DFT results

| Crystal | Space group | System | Theory | Remark | E_form [eV/atom] | measured |
|---|---|---|---|---|---|---|
| B2NSb | P-6m2 | - | rev-vdW-DF2 | - | 1.6 | - |
| SnGe2O6 | C222 | - | DFT (PBE) | doubtful: it includes the strain energy of another functional's geometry | -1.4 | - |
| Ni2P | P-62m | - | DFT (PBEsol) | - | -0.6 | formation enthalpy = -184.9 kJ/mol (hexagonal, 298 K) |
| MgO | F-43m | - | WC | - | -2.7 | MgO (NaCl type, Fm-3m): formation enthalpy = -601.7 kJ/mol (298 K) |
| GaAl5N3P3 | Cm | - | MACE-MPA-0 (machine-learned potential) | - | -0.7 | - |
| Cs2Sn2Br3I3 | Pmmm | - | SCAN | doubtful: it includes the strain energy of another functional's geometry | -1.3 | - |
| SrMn3Sn4O12 | Im-3 | - | PBE+U | - | -2.2 | - |
| YScN2 | C2/m | - | r2SCAN meta-GGA | doubtful: it includes the strain energy of another functional's geometry | -2.1 | - |
| ScYAl2O6 | R32 | - | DFT (PBE) | doubtful: it includes the strain energy of another functional's geometry | -3.2 | - |
| SrAg2Zn2 | I4/mmm | - | PET-OMAD-S (machine-learned potential) | - | -0.2 | - |
| PtAgRu4 | P4/mmm | - | DFT-LDA | doubtful: it includes the strain energy of another functional's geometry | 1.5 | - |
| HgS | P63mc | starting from P63mc structure 1 | PET-OMat-S (machine-learned potential) | - | -0.1 | HgS (P3121): formation enthalpy = -58.2 kJ/mol (298 K, red form) |